{"compound": "Si(100)-(2×1), with one F on each dimer atom", "system": "etch step (*Si)2(*SiF)SiF + HF(g) → (*Si)2SiF2 + *SiHF (HF breaking the Si-Si dimer bond), 1.18 nm² cell", "method": "r2SCAN+rVV10", "remark": "not checked against measurements", "adsorption energy of the unreacted molecule (negative = exothermic) [eV]": -0.34, "energy of reaction, separated reactants to product [eV]": -1.69}
{"compound": "OH-terminated α-cristobalite SiO2(101), 4.9 single SiOH/nm²", "system": "reaction O-GaMe2* + NH3 → O-GaMe(NH2)* + CH4 (co-reactant's ligand exchange; following O-H* + GaMe3 → O-GaMe2* + CH4; the grafted Ga is bonded to one O and one OH of the surface), A = 1.63 nm² per surface cell", "method": "rev-vdW-DF2//r2SCAN+rVV10", "remark": "not checked against measurements", "precursor-state adsorption energy before reaction (negative = bound) [eV]": -0.95, "energy change on going from the separated reactants to the separated products [eV]": -0.38, "energy of the separated products relative to the separated reactants, at the best site found [eV]": -0.76, "E(adsorbed products) − E(separated reactants), before desorption [eV]": -0.49, "desorption energy of the volatile product [eV]": 0.11}